According to GGA-PBEsol, a single Mo adatom on W(110) with 0.25 ML Zn substituted into the top layer (remark: not checked against measurements; the added element's arrangement is assumed) has a hopping barrier along the easiest diffusion direction of 1.636 eV.
At the r2SCAN ΔSCF on r2SCAN+rVV10 geometries level, a C atom (bonded to 3 H and N; one of 4 alike) of intact adsorbed SiMe2(NMe2)2 on clean amorphous InGaZnO4 surface (coverage 0.86 per nm²) (remark: not checked against measurements; one small patch, and a learned potential made the glass) shows a C 1s core-level binding energy minus that of C bonded to 3 H and one N in SiMe2(NMe2)2(g) of 0.93 eV, an initial-state contribution to ΔEB(C 1s), referenced to the C site with one N and 3 H neighbors in Si(CH3)2[N(CH3)2]2(g) of 2.10 eV and a final-state screening contribution to the C 1s core-level shift vs C bound to 3 H and one N in gaseous bis(dimethylamino)dimethylsilane of -1.17 eV.
According to r²SCAN, an added Ru atom in a-Si3N4 (charge +1, Fermi level at mid-gap, mean over cells' lowest sites) (remark: not checked against measurements; a learned potential made the glass; the guest binds to a flaw of the glass in some cells) has an incorporation energy with respect to bulk Ru of 2.75 eV and an E_sol (ref. free Ru atom) of -3.53 eV.
According to r2SCAN with semicore states, an O atom (bonded to 3 In and 1 Zn at 2.08 to 2.35 Å) in amorphous In-Ga-Zn-O (In:Ga:Zn = 5:1:3) (defect-free, quenched sample 2) (remark: such values missed their lab check; a learned potential made the glass; the sign means little, as η is near 1) has a ¹⁷O quadrupolar coupling constant C_Q of -2.67 MHz.